Calculated properties

rhombohedral LaAlO3 (space group R-3c), Ca on La's site next to F on O's site, charge 0 / r²SCAN (remark: such values missed their lab check) / initial-state O 1s core-level binding-energy shift relative to the perfect crystal, averaged over 4 atoms 2.5 Å from the defect center: -0.04 eV / initial-state O 1s core-level binding-energy shift relative to the perfect crystal, averaged over 4 atoms 3.3 Å from the defect center: -0.14 eV / initial-state O 1s core-level binding-energy shift relative to the perfect crystal, averaged over 4 atoms 3.6 Å from the defect center: 0.08 eV / initial-state O 1s core-level binding-energy shift relative to the perfect crystal, averaged over 2 atoms 4.2 Å from the defect center: 0.12 eV
ordered Hf0.5Zr0.5O2 (space group Pc, No. 7), Sc_Hf–Ta_Hf center, polar orthorhombic phase, Hf and Zr in alternate (001) planes, charge 0 / r²SCAN (remark: such values missed their lab check) / initial-state O 1s core-level binding energy shift relative to pristine bulk, averaged over 2 atoms at 2.9 Å from the defect center (highest value among 3 inequivalent site types at that distance): 0.28 eV / initial-state O 1s core-level binding energy shift relative to the pristine crystal for an atom 3.2 Å from the defect center: 0.13 eV / initial-state O 1s core-level binding energy shift relative to the pristine crystal for an atom 3.4 Å from the defect center: -0.16 eV / initial-state O 1s core-level binding energy shift relative to the pristine crystal for an atom 3.5 Å from the defect center: 0.00 eV / initial-state O 1s core-level binding energy shift relative to the pristine crystal for an atom 3.6 Å from the defect center: 0.52 eV / initial-state O 1s core-level binding energy shift relative to the pristine crystal for an atom 3.8 Å from the defect center: -0.18 eV
hafnon (HfSiO4), Bi_Hf, charge -1 / r²SCAN (remark: such values missed their lab check) / initial-state O 1s core-level binding-energy shift relative to the perfect crystal, averaged over 4 atoms 2.3 Å from the defect center: -0.68 eV / initial-state O 1s core-level binding-energy shift relative to the perfect crystal, averaged over 4 atoms 2.4 Å from the defect center: -0.57 eV
alpha-Al2O3 (space group R-3c, No. 167), La_Al–O_i center, charge 0 / r²SCAN (remark: such values missed their lab check) / initial-state O 1s core-level binding energy shift relative to the pristine crystal for an atom 2.7 Å from the defect center: -0.61 eV / initial-state O 1s core-level binding energy shift relative to the pristine crystal for an atom 3.0 Å from the defect center: -0.17 eV / initial-state O 1s core-level binding energy shift relative to the pristine crystal for an atom 3.2 Å from the defect center: -0.41 eV / initial-state O 1s core-level binding energy shift relative to the pristine crystal for an atom 3.4 Å from the defect center: -0.01 eV / initial-state O 1s core-level binding energy shift relative to the pristine crystal for an atom 3.6 Å from the defect center: -0.17 eV / initial-state O 1s core-level binding energy shift relative to the pristine crystal for an atom 4.0 Å from the defect center: -0.47 eV